## InGaTe₂ [P6₃mc, #186], (101̄7) slab
r2SCAN meta-GGA results
remark: may be polar
surface energy per unit area: 0.42 J/m²

## Cs2TiW3O12 [R3m], (21-31) surface
r2SCAN meta-GGA results
surface energy per unit area: 0.69 J/m²

## PtGa₃ [Cmcm, #63]
r2SCAN meta-GGA results
atomic volume: 17.5 Å³ per atom

## GaSeI [I4₁/a, #88]
r2SCAN meta-GGA results
net magnetization: 0.00 Bohr magnetons per atom